Computed values

orthorhombic LiTiO2 (Pmc21, no. 26)
functional: DFT (r2SCAN)
net moment: 0.13 μB per atom

cubic Na6Fe3(PO4)4 (I-43d, no. 220)
functional: r²SCAN+U
remark: the magnetic order is undecided
net moment: 0.00 μB per atom

orthorhombic magnesium peroxide (Pnnm, no. 58)
functional: DFT (r2SCAN)
net moment: 0.00 μB per atom

hexagonal LiRu7Rh4 (P-6m2, no. 187)
functional: DFT (r2SCAN)
net moment: 0.00 μB per atom

tetragonal CaB3C (P4/mbm, no. 127)
functional: DFT (r2SCAN)
net moment: 0.00 μB per atom

orthorhombic Mn3CoB4 (Amm2, no. 38)
functional: DFT (r2SCAN)
net moment: 0.94 μB per atom

tetragonal NbVO5 (P4/nmm, no. 129)
functional: DFT (r2SCAN)
net moment: 0.00 μB per atom

TaNiOs (Pnma)
functional: DFT (r2SCAN)
net moment: 0.00 μB per atom